Computed values

formula; symmetry; system; functional; remark; substitution energy [eV]
Ag5Al3; P-4m2; Si substituting for Al (next to 8 Ag and 4 Al), 1 in 12; PBEsol; -; 0.8
Cs2As3; Fmmm; point defect Si(As) (site 2 of 2), 1 of 18 replaced; PBEsol; -; 0.9
La2CoGe2; C2/m; Y substituting for La (11-fold site), 1 in 12; r²SCAN; -; 0.1
AlGa2PSb2; Cm; point defect As(Sb), 1 of 10 replaced; PBEsol; -; -0.4
Al8Cu3Ni3Ir2; P4mm; point defect Li(Cu) (next to 8 Al, 1 Cu and 5 Ir), 1 of 6 replaced; PBEsol; -; -0.4
Al5Au7; C2/m; point defect Ag(Au) (next to 4 Al and 9 Au), 1 of 21 replaced; HSE06; -; 0.2
CoK2CsO2; I4/mmm; point defect Rb(Cs), 1 of 5 replaced; HSE06; doubtful: it includes the strain energy of another functional's geometry; 0.1
VHf6As2; P31m; point defect Nb(Hf) (12-fold site), 1 of 18 replaced; r2SCAN+SOC; doubtful: it includes the strain energy of another functional's geometry; -0.1
Pd3Te4; I4_1/amd; point defect Ni(Pd) (4-fold site), 1 of 12 replaced; r2SCAN+rVV10; -; 0.4
Ag3Au2Mg4; P-3m1; point defect Hg(Ag) (14-fold site), 1 of 12 replaced; PET-OMat-S (machine-learned potential); -; 0.1
Ni4Pt2FeMn; C2/m; point defect Zn(Fe), 1 of 4 replaced; PBEsol; doubtful: it relaxed to a cell whose proportions differ from the given one's by over 8%; -0.8
pyrite-type SiN2; -; point defect Au(Si), 1 of 8 replaced; vdW-DF2; -; 7.4
Sc3SiC; Pm-3m; point defect In(Si), 1 of 7 replaced; r2SCAN+rVV10; doubtful: it includes the strain energy of another functional's geometry; -0.2
MnSc2S4; I4_1/amd; point defect In(Sc), 1 of 8 replaced; PBEsol; not the ground state; 3.6
TiP2O6F2; P-3; point defect Si(P), 1 of 6 replaced; HSE06+D3(BJ); doubtful: it includes the strain energy of another functional's geometry; 1.9
alpha′-InAg3; -; point defect Ga(In), 1 of 8 replaced; PBEsol; -; 0.2